Computed values

HfI$_{4}$(ads) on TiN(111) with oxygen termination (1 ML, next nitrogen sites) and an H:O ratio of 1:3 in the terminating layer, H being bound to O (coverage 1.08 per nm², intact) was studied in r2SCAN+rVV10 (remark: an idealized termination), where its net Bader charge of the adsorbate equals 0.09 e and its adsorbate-induced work-function shift, Δφ equals 1.96 eV.
Within DFT-r2SCAN, an O atom (bonded to 1 Ga and 3 Zn; 2.92 Å from the defect) at an O vacancy (charge 0; the missing O was bonded to 4 Zn; nearest metals Zn at 1.5 Å, Zn at 1.5 Å, Zn at 1.8 Å, Ga at 2.9 Å and Zn at 3.0 Å) in amorphous Ga-Zn-O with Ga:Zn = 1:2 (remark: such values missed their lab check; a learned potential made the glass) is found to have a ¹⁷O quadrupolar coupling constant C_Q of 2.66 MHz and a quadrupole asymmetry parameter η of 0.39.
The initial uptake of MoCl5 after the inhibitor thiophene (100 Pa; a layer with a one-molecule gap in each cell wherever it stays) on clean W(110) vs. a-Si$_{3}$N$_{4}$ bearing 4.3 NH$_{2}$/nm² and 4.3 NH/nm² (precursor at 10 Pa) was studied in transition-state theory on optB88-vdW//r2SCAN+rVV10 (no better than guessing on published processes) (remark: r2SCAN+rVV10 missed its lab check on sticking probabilities; first steps on ideal surfaces, not a film's selectivity; one patch of a glass that a learned potential made; the slab has a lower form; this approach missed its lab check on selectivity; uptake on Si3N4 may be too high; uptake on W(110) may be too high), where its log10 uptake rate on W(110) minus log10 uptake rate on Si$_{3}$N$_{4}$ at 250 °C equals 0.0, its log10 uptake rate on W(110) minus log10 uptake rate on Si$_{3}$N$_{4}$ at 400 °C equals 0.0 and its log10 uptake rate on W(110) minus log10 uptake rate on Si$_{3}$N$_{4}$ at 550 °C equals 0.4.
The reaction O-H* + HfCp(OMe)3 → O-Hf(OMe)3* + CpH (HfCp(OMe)3 = (cyclopentadienyl)trimethoxohafnium) on amorphous Ta$_{2}$O$_{5}$ with 4.7 OH/nm² (1.27 nm² cell) was studied in ωB97M-V//r2SCAN+rVV10 (remark: not checked against measurements; one patch of a glass that a learned potential made; the slab has a lower form), where its adsorbed-product state energy with respect to the isolated reactants equals -1.75 eV, its ΔE$_{rxn}$ (separated reactants → separated products) equals -1.27 eV and its desorption energy of the gaseous by-product equals 0.48 eV.
the cleavage of adsorbed CH$_{3}$CH(CH$_{3}$)O into adsorbed CH$_{3}$C(CH$_{3}$)O and one H adatom on the Si-terminated (021) face of TiSi$_{2}$ in the C49 structure (lattice constants ordered a < c < b) was studied in rev-vdW-DF2 (remark: this method missed its lab check), where its E$_{TS}$ − E$_{IS}$, with the adsorbed reactant as initial state equals 1.58 eV.
the gas-phase reaction Si(tBu)Cl3 → SiHCl3 + Me2C=CH2 was studied in r2SCAN-D4//PBE0-D3(BJ) (remark: not checked against measurements), where its ΔH$_{rxn}$ at 298 K equals 126.3 kJ/mol.
Within HSE06 on r2SCAN geometries, an In atom (bonded to 6 O; 3.18 Å from the defect) at interstitial H (charge +1; as a hydroxyl; nearest metals Zn at 2.4 Å, In at 2.6 Å, Ga at 2.6 Å, In at 2.8 Å and In at 2.9 Å) in a-InGaZnO$_{4}$ model prepared by cooling at 270 K/ps (remark: such values missed their lab check, which had only other elements; a learned potential made the glass) is found to have a ¹¹⁵In quadrupole coupling C_Q (eQV_zz/h) of 280 MHz.
the reaction Mo((CH3)3CN)2(N(CH3)2)2(g) + 24 N2O(g) → Mo(s) + 12 CO2(g) + 15 H2(g) + 26 N2(g) was studied in ωB97M-V with measured sublimation enthalpies (remark: this method missed its lab check), where its 298 K reaction enthalpy equals -69.16 eV.
The reaction Ru(cymene)(chd·H)* + H2 → RuH(cymene)(chd·H)* + H* (with that H on an atom that held the fragment) on methylated amorphous SiO2 (a model of SiOCH), with 2.8 Si-CH3 and 1.4 OH per nm², carrying the product of O-H* + Ru(cymene)(chd) → O-Ru(cymene)(chd·H)* (1.45 nm² cell, gas at 10 Pa) was studied in transition-state theory on rev-vdW-DF2//r2SCAN+rVV10 (remark: not checked against measurements; a by-product's leaving isn't counted; a lower path may exist; a product has no bond to the surface, and might desorb; one patch of a glass that a learned potential made; other bonds change too; the product can fall back, so it assumes a further step that takes 1 s; the slab may have a lower form; with estimated vibrations), where its log10(r$_{net}$ / s⁻¹) per site at 150 °C, competing reactions neglected equals -8.6, its log10(r$_{net}$ / s⁻¹) per site at 250 °C, competing reactions neglected equals -6.3, its log10(r$_{net}$ / s⁻¹) per site at 350 °C, competing reactions neglected equals -6.2 and its log10(r$_{net}$ / s⁻¹) per site at 450 °C, competing reactions neglected equals -6.8.
Within r2SCAN-D4/SMD//B3LYP-D4 with no outer waters, the aqueous equilibrium [Cu(CN)2(H2O)2]⁻ + CN⁻ ⇌ [Cu(CN)3]²⁻ + 2 H2O (ligand, in any protonation state: cyanide) (remark: the same calculation in ωB97M-V/SMD missed its lab check; the method's mean absolute error on like measurements is 8.8 log units) is found to have a log₁₀ K$_{bind}$ (25 °C) of 10.6.
A vacancy on the silicon sublattice in zincblende SiGe (an ordered alloy, charge +1, spin 1/2, about C3v symmetry, nucleus: Si with 4 Ge at 2.40 to 2.41 Å, 6.11 Å from the atom with the most spin, mean of 3 alike) was studied in DD-PBE0 on HSE06 geometries (remark: sensitive to the k-mesh; the isotropic part lacks core polarization), where its isotropic ²⁹Si hyperfine parameter A$_{iso}$ equals -10.8 MHz and its A$_{dip}$(²⁹Si) (A∥ = A$_{iso}$ + 2A_dip) equals -2.24 MHz.
the reaction Ni(Me-amd)* → Ni* + Me-amd* on Ni(111) (Me-amd: N,N'-dimethylacetamidinate) was studied in rev-vdW-DF2 (remark: this method puts whole depositions too far uphill), where its reaction energy with each species adsorbed separately equals 0.19 eV.
Within B2GP-PLYP-D3(BJ)//ωB97X-D3(BJ), the gas-phase dissociative electron attachment e⁻ + GaH2Et → GaHEt + H⁻ (remark: not checked against measurements) is found to have a 0 K thermochemical limit for the reaction of 2.83 eV.
a single N-for-O substitution in an amorphous oxide with cation composition In:Ga:Zn = 4:1:1 (at an O site originally bonded to In at 2.04 Å, In at 2.09 Å, In at 2.12 Å) was studied in DD-PBE0 (remark: a learned potential made the glass; not checked against measurements, and a related check on crystals missed; one site in one model), where its (−/+) thermodynamic transition level below the conduction band edge equals 0.66 eV and its (−/+) thermodynamic transition level above the valence band edge equals 2.37 eV.
Within BEEF-vdW on rev-vdW-DF2 geometries, an ordered monolayer of the amine C10H6F17N (R-NH2 → RNH2*, R = 1H,1H,2H,2H-perfluorodecyl) on bare (0001)-oriented α-Al$_{2}$O$_{3}$ substrate (2.04 molecules per nm², 2 per cell) (remark: this kind of calculation missed its lab check; such changes were mostly too negative) is found to have a work function shift relative to the uncoated surface, from the vacuum potential step in the absence of band bending of -0.85 eV.
An oxygen divacancy in monoclinic hafnium zirconate (#7) (polar orthorhombic phase, Hf and Zr in alternate (001) planes, charge -2, on the O site with 2 Hf at 2.04 to 2.13 Å and 1 Zr at 2.17 Å and the O site with 2 Hf at 2.13 to 2.25 Å and 2 Zr at 2.13 to 2.26 Å) was studied in DFT-r2SCAN (remark: such values missed their lab check, which had only other elements; the frozen core may make Hf's shifts 10 to 20% too large), where its initial-state Hf 4f core-level binding energy shift relative to the pristine crystal for an atom 1.6 Å from the defect center equals -0.65 eV, its initial-state Hf 4f core-level binding energy shift relative to the pristine crystal for an atom 2.9 Å from the defect center equals -0.51 eV and its initial-state Hf 4f core-level binding energy shift relative to the pristine crystal for an atom 3.2 Å from the defect center equals -0.65 eV.
An O atom (bonded to 1 In and 3 Zn; 2.73 Å from the defect) at interstitial H (charge +1; as a hydroxyl; nearest metals Zn at 2.3 Å, Zn at 2.4 Å, In at 2.4 Å, Zn at 2.4 Å and In at 2.8 Å) in amorphous In-Zn oxide (In:Zn = 1:2) was studied in HSE06 on r2SCAN geometries (remark: such values missed their lab check; a learned potential made the glass), where its ¹⁷O quadrupolar coupling constant C_Q equals 2.33 MHz.
MgZn2-type CaCd$_{2}$ (r2SCAN structure) was studied in PBEsol + Boltzmann transport with a constant mean free path (remark: the same calculation in r2SCAN missed its lab check), where its n$_{H}$(295 K) from the magnitude of the mean Hall coefficient equals 1.24 ×10²² cm⁻³ and its Hall-effect mobility at 295 K per nm of carrier mean free path equals 2.96 cm2/V·s.
CH$_{3}$CH$_{2}$CHC* on Ni/Si-terminated NiSi(111) was studied in RPBE//rev-vdW-DF2 (remark: the same calculation in rev-vdW-DF2 missed its lab check), where its energy of formation from CH$_{4}$(g) and H$_{2}$(g) equals 4.17 eV.
Within r2SCAN+rVV10, a superlattice of alternating rutile TiO$_{2}$ and SnO$_{2}$ layers in the (100) orientation (2 and 2 cation planes in turn, stress-free, space group Pc, the ideal rutile cell's axes) (remark: not checked against measurements) is found to have a unit cell parameter a of 4.675 angstrom, a b lattice parameter of 4.669 angstrom, a c of 3.086 angstrom and a unit-cell volume per formula unit (V/Z) of 33.68 Å³.
cubic metallic silver (#225) was studied in RPBE on rescaled r2SCAN geometries, where its Fermi-level density of states D(E$_{F}$) of the bulk crystal equals 0.284 states/(eV atom).
Within LAK on r2SCAN geometries, an In atom (bonded to 6 O; 3.80 Å from the defect) at interstitial H (charge -1; as H on metal; nearest metals In at 1.9 Å, In at 2.0 Å, In at 2.8 Å, In at 3.1 Å and In at 3.4 Å) in amorphous 2:2:1 indium-gallium-zinc oxide (remark: such values missed their lab check, which had only other elements; a learned potential made the glass; usually not the lowest form at this charge) is found to have a ¹¹⁵In quadrupole coupling C_Q (eQV_zz/h) of -177 MHz.
Within rev-vdW-DF2, Ti_Mo with adjacent adsorbed H in monolayer 2H-MoS$_{2}$ without substrate (remark: the same atoms are lower as another defect; such values missed their lab check) is found to have a (0/+) thermodynamic transition level above the valence band edge of -0.19 eV, a (0/+) thermodynamic transition level below the conduction band edge of 1.92 eV, a (+1/0) transition level referenced to vacuum of -6.35 eV, a (−/0) thermodynamic transition level above the valence band edge of 0.68 eV, a (−/0) thermodynamic transition level below the conduction band edge of 1.05 eV and a (0/-1) transition level referenced to vacuum of -5.48 eV.
Within a collision-limit estimate on ωB97M-V//PBE0-D3(BJ), the gas-phase reaction BH2(NEt2) → BH2 + NEt2 (remark: not checked against measurements) is found to have a log₁₀ of the upper-bound high-pressure-limit rate coefficient in s⁻¹ at 200 °C of -41.6, a log₁₀ of the upper-bound high-pressure-limit rate coefficient in s⁻¹ at 300 °C of -31.0 and a log₁₀ of the upper-bound high-pressure-limit rate coefficient in s⁻¹ at 400 °C of -23.5.